{"formula": "MgFeGaO4", "sg": "Imma", "case": "(121) surface", "xc": "r2SCAN+U", "remark": "may be polar", "surface formation energy [J/m^2]": 1.58}
{"formula": "orthorhombic Lu6Ni2Ga", "sg": "Immm", "case": "(011)-oriented surface, no spin", "xc": "r²SCAN", "surface formation energy [J/m^2]": 1.36}
{"formula": "orthorhombic MnAlGe", "sg": "Fdd2", "case": "(113)-oriented surface", "xc": "r²SCAN", "surface formation energy [J/m^2]": 1.07}
{"formula": "CaNiC2", "sg": "Amm2", "case": "(211) surface, no spin", "xc": "r²SCAN", "surface formation energy [J/m^2]": 1.40}